Simulation summary

formula; space group; functional; result
BaGdTe2; P6_3/mmc; r²SCAN; "shear modulus 23 GPa; Young's modulus 58 GPa"
dry ice (carbon dioxide); -; r²SCAN; energy of formation -1.36 eV/atom